Calculated properties

Within DFT (r2SCAN), a Ga atom (bonded to 4 O; 3.76 Å from the defect) at an O vacancy holding one H (charge -1; as H on metal; the missing O was bonded to 2 Ga and 1 Zn; nearest metals Ga at 1.6 Å, Ga at 1.7 Å, Zn at 2.1 Å, Zn at 2.6 Å and Zn at 3.5 Å) in amorphous oxide of Ga and Zn in the atomic ratio 1:2 (remark: such values missed their lab check; a learned potential made the glass; metals trap two of the electrons, and in HSE06 such forms are almost never as stable as charge +1; the sign means little, as η is near 1) is found to have a ⁷¹Ga quadrupolar coupling constant C_Q of 16.6 MHz and a quadrupolar asymmetry of 0.90.